DFT results

amorphous Ga-Zn mixed oxide with a molar Ga-to-Zn ratio of 1:1, O atom (bonded to 2 Ga and 2 Zn; 2.84 Å from the defect) at an O vacancy (charge 0; the missing O was bonded to 1 Ga and 2 Zn; nearest metals Ga at 1.5 Å, Zn at 1.6 Å, Zn at 1.8 Å, Zn at 2.9 Å and Zn at 3.8 Å) by HSE06 on r²SCAN geometries (remark: such values missed their lab check; a learned potential made the glass) => quadrupole coupling C_Q of ¹⁷O 3.06 MHz
amorphous In-Zn mixed oxide with a molar In-to-Zn ratio of 2:1, O atom (bonded to 3 In and 1 Zn at 2.05 to 2.17 Å), sample 3, generated by quenching, no defect introduced by HSE06 on r²SCAN geometries (remark: such values missed their lab check; a learned potential made the glass) => quadrupole coupling C_Q of ¹⁷O 1.90 MHz
amorphous In-Ga mixed oxide with a molar In-to-Ga ratio of 1:5, O atom (bonded to 2 In and 2 Ga at 1.88 to 2.31 Å), sample 7, generated by quenching, no defect introduced by DFT-r2SCAN (remark: such values missed their lab check; a learned potential made the glass) => quadrupole coupling C_Q of ¹⁷O -2.13 MHz, field-gradient asymmetry η 0.60
amorphous Ga-Zn oxide (Ga:Zn = 5:1), O atom (bonded to 3 Ga; 3.34 Å from the defect) at interstitial H (charge +1; as a hydroxyl; nearest metals Ga at 2.4 Å, Zn at 2.5 Å, Zn at 2.5 Å, Ga at 2.6 Å and Ga at 2.8 Å) by DFT-r2SCAN (remark: such values missed their lab check; a learned potential made the glass) => quadrupole coupling C_Q of ¹⁷O 3.39 MHz, field-gradient asymmetry η 0.51
amorphous In-Zn oxide (In:Zn = 1:3), O atom (bonded to 2 In and 2 Zn; 3.58 Å from the defect) at an O vacancy holding two H (charge +2; as one H on metal and a hydroxyl; the missing O was bonded to 3 In and 1 Zn; nearest metals Zn at 1.7 Å, In at 2.0 Å, In at 2.6 Å, In at 3.0 Å and In at 3.6 Å) by HSE06 on r²SCAN geometries (remark: such values missed their lab check; a learned potential made the glass) => quadrupole coupling C_Q of ¹⁷O -2.12 MHz
amorphous In-Ga mixed oxide with a molar In-to-Ga ratio of 2:1, O atom (bonded to 2 In and 1 Ga; 3.00 Å from the defect) at interstitial H (charge -1; as H on metal; nearest metals In at 1.8 Å, In at 2.0 Å, Ga at 2.7 Å, In at 3.5 Å and In at 3.6 Å) by DFT-r2SCAN (remark: such values missed their lab check; a learned potential made the glass; usually not the lowest form at this charge; includes a lasting rearrangement of the glass) => quadrupole coupling C_Q of ¹⁷O 4.80 MHz, field-gradient asymmetry η 0.17
amorphous InGaZnO4 of low density (4.75 g/cm³), O atom (of a hydroxyl; neighbours Ga at 1.91 Å (which has 4 O), Zn at 1.93 Å (3 O); H at 0.994 Å; 0.99 Å from the defect) at two interstitial H from a split H2 (charge 0; as one H on metal and a hydroxyl; the metals nearest to either H are Zn at 1.6 Å, Ga at 2.5 Å, Zn at 2.5 Å, Ga at 3.2 Å and In at 3.7 Å) by HSE06 on r²SCAN geometries (remark: such values missed their lab check; a learned potential made the glass) => quadrupole coupling C_Q of ¹⁷O 6.08 MHz, field-gradient asymmetry η 0.71
amorphous In-Zn mixed oxide with a molar In-to-Zn ratio of 1:5, O atom (bonded to 4 Zn; 3.66 Å from the defect) at an O vacancy (charge 0; the missing O was bonded to 1 In and 3 Zn; nearest metals Zn at 1.7 Å, Zn at 1.9 Å, Zn at 2.0 Å, In at 2.6 Å and Zn at 3.1 Å) by HSE06 on r²SCAN geometries (remark: such values missed their lab check; a learned potential made the glass; it may ionize in a larger cell; the sign means little, as η is near 1) => quadrupole coupling C_Q of ¹⁷O 2.82 MHz
amorphous In-Ga mixed oxide with a molar In-to-Ga ratio of 1:2, O atom (bonded to 3 Ga; 2.72 Å from the defect) at interstitial H (charge -1; as a hydroxyl; nearest metals Ga at 2.4 Å, Ga at 2.4 Å, Ga at 2.5 Å, Ga at 2.7 Å and In at 2.9 Å) by DFT-r2SCAN (remark: such values missed their lab check; a learned potential made the glass; metals trap two of the electrons, and in HSE06 such forms are almost never as stable as charge +1; includes a lasting rearrangement of the glass) => quadrupole coupling C_Q of ¹⁷O 6.06 MHz, field-gradient asymmetry η 0.21
amorphous Ga2O3, O atom (bonded to 3 Ga; 3.82 Å from the defect) at an O vacancy (charge 0; the missing O was bonded to 3 Ga; nearest metals Ga at 1.6 Å, Ga at 1.6 Å, Ga at 2.7 Å, Ga at 3.1 Å and Ga at 3.6 Å) by HSE06 on r²SCAN geometries (remark: such values missed their lab check; a learned potential made the glass) => quadrupole coupling C_Q of ¹⁷O 6.61 MHz
amorphous In-Ga-Zn oxide (In:Ga:Zn = 2:1:2), O atom (bonded to 1 In, 1 Ga and 2 Zn; 2.74 Å from the defect) at an O vacancy holding one H (charge -1; as H on metal; the missing O was bonded to 1 Ga and 3 Zn; nearest metals Zn at 1.7 Å, Ga at 2.1 Å, Zn at 2.5 Å, Zn at 2.8 Å and In at 2.8 Å) by LAK on r²SCAN geometries (remark: such values missed their lab check; a learned potential made the glass; it may ionize in a larger cell; metals trap two of the electrons, and in HSE06 such forms are almost never as stable as charge +1) => quadrupole coupling C_Q of ¹⁷O 2.33 MHz
non-crystalline In–Ga–Zn oxide with [In]:[Ga]:[Zn] = 1:4:1, O atom (bonded to 1 In and 2 Ga; 3.28 Å from the defect) at an O vacancy (charge +2; the missing O was bonded to 1 Ga and 2 Zn; nearest metals Ga at 2.2 Å, Zn at 2.4 Å, Zn at 2.6 Å, Ga at 3.2 Å and Ga at 3.5 Å) by HSE06 on r²SCAN geometries (remark: such values missed their lab check; a learned potential made the glass; includes a lasting rearrangement of the glass) => quadrupole coupling C_Q of ¹⁷O 6.21 MHz
amorphous Ga-Zn mixed oxide with a molar Ga-to-Zn ratio of 1:5, O atom (bonded to 1 Ga and 3 Zn at 1.83 to 2.27 Å), sample 6, generated by quenching, no defect introduced by DFT-r2SCAN (remark: such values missed their lab check; a learned potential made the glass) => quadrupole coupling C_Q of ¹⁷O -3.83 MHz, field-gradient asymmetry η 0.47
amorphous In-Zn oxide (In:Zn = 5:1), O atom (bonded to 4 In; 3.25 Å from the defect) at interstitial H (charge +1; as a hydroxyl; nearest metals In at 2.6 Å, In at 2.7 Å, In at 2.8 Å, In at 2.9 Å and In at 3.0 Å) by LAK on r²SCAN geometries (remark: such values missed their lab check; a learned potential made the glass) => quadrupole coupling C_Q of ¹⁷O -3.00 MHz
non-crystalline In–Ga–Zn oxide with [In]:[Ga]:[Zn] = 4:1:1, O atom (bonded to 2 In and 1 Ga; 3.89 Å from the defect) at interstitial H (charge -1; as H on metal; nearest metals Zn at 1.8 Å, In at 1.8 Å, Zn at 3.2 Å, Ga at 3.4 Å and Ga at 3.7 Å) by LAK on r²SCAN geometries (remark: such values missed their lab check; a learned potential made the glass; usually not the lowest form at this charge; includes a lasting rearrangement of the glass) => quadrupole coupling C_Q of ¹⁷O 5.09 MHz
non-crystalline In–Ga–Zn oxide with [In]:[Ga]:[Zn] = 2:1:3, O atom (bonded to 1 In and 2 Ga; 3.40 Å from the defect) at an O vacancy (charge 0; the missing O was bonded to 3 In; nearest metals In at 1.9 Å, In at 2.0 Å, In at 2.6 Å, Ga at 2.7 Å and Ga at 3.2 Å) by LAK on r²SCAN geometries (remark: such values missed their lab check; a learned potential made the glass) => quadrupole coupling C_Q of ¹⁷O 3.78 MHz